{"compound": "Al3In3Se2S4", "space_group": "P1", "method": "evGW0@r²SCAN", "calculated band gap [eV]": 0.7}
{"compound": "Ni5AgCu4Bi2", "space_group": "Cm", "method": "HISS", "calculated band gap [eV]": 0.0}
{"compound": "SnGe4Si7", "space_group": "Cm", "system": "-3% biaxial strain in the (010) plane, other dimensions held", "method": "DFT (LDA)", "calculated band gap [eV]": 0.0}
{"compound": "RuFeP2", "space_group": "P2_1/m", "system": "+0.5% biaxial strain in the (001) plane", "method": "DFT (PBEsol)", "calculated band gap [eV]": 0.0}
{"compound": "MnAl", "space_group": "Pm-3m", "system": "+2.4% biaxial strain in the (001) plane", "method": "PBEsol+SOC", "calculated band gap [eV]": 0.0}
{"compound": "NaMnO2", "space_group": "P-1", "method": "PBE0", "calculated band gap [eV]": 4.7}
{"compound": "ordered Ga0.5Al0.5S", "space_group": "P-6m2", "method": "B1WC", "calculated band gap [eV]": 2.3}
{"compound": "RuCo3GeSi3", "space_group": "R3", "system": "-2% biaxial strain in the (0001) plane", "method": "DFT (PBEsol)", "calculated band gap [eV]": 0.0}
{"compound": "Ca2MnS3", "space_group": "C2/m", "system": "at 4 GPa", "method": "hybrid DFT (HSE06)", "calculated band gap [eV]": 2.5}
{"compound": "ordered PbHf0.5Zr0.5O3", "space_group": "Fm-3m", "system": "on the lattice of Pb2HfTiO6", "method": "HISS", "calculated band gap [eV]": 4.0}
{"compound": "WO3", "space_group": "P6_322", "system": "on the lattice of TeO3", "method": "DFT (PBEsol)", "calculated band gap [eV]": 1.6, "observed": "unstrained WO3 (monoclinic): band gap 2.6 eV (approximate value)"}
{"compound": "KVBr6", "space_group": "F-43m", "method": "hybrid DFT (HSE06)", "calculated band gap [eV]": 1.3}